Simulation summary

Sc₂InGa₃N₆ (space group Pm) by GGA-PBEsol => formation energy -0.68 eV per atom